AgAu3Al4S2Te6 in P1 by DFT-PBEsol -> average bond length from Au to its 4 closest atoms 2.782 Å
Ag3AuAl4S2Te6 in P1 by DFT-PBEsol -> average bond length from Au to its 4 closest atoms 2.668 Å
Ag3AuCd2O8 (silver gold cadmium oxide) in P-1 by DFT-HSE06 -> average bond length from Au to its 4 closest atoms 1.981 Å